Simulation summary

With r2SCAN+rVV10, we obtain for NbSeO4 [Pnma] a volume of 14 Å³ per atom.

With r2SCAN meta-GGA, we obtain for HfSi$_{2}$N$_{4}$ [C2/c, #15] a volume of 11 Å³ per atom.

With r2SCAN meta-GGA, we obtain for Sr$_{2}$FeCo$_{3}$Si$_{4}$ [Cm, #8] a volume of 17 Å³ per atom.

Calculations on Th3Mo2Os5 [R-3m] with r2SCAN meta-GGA yield a volume of 19 Å³ per atom.

Calculations on LiGe$_{2}$P$_{3}$ [Cmc2$_{1}$, #36] with HSE06 hybrid DFT yield a volume of 20 Å³ per atom.

Calculations on AuGaHfO$_{3}$ [P2$_{1}$/c, #14] with r2SCAN meta-GGA yield a volume of 14 Å³ per atom.

Calculations on TiTa$_{2}$ON$_{4}$ [Pmma, #51] with r2SCANh yield a volume of 12 Å³ per atom.

Calculations on RbLuGeTeO7 [Ima2] with DFT (PBEsol) yield a volume of 12 Å³ per atom.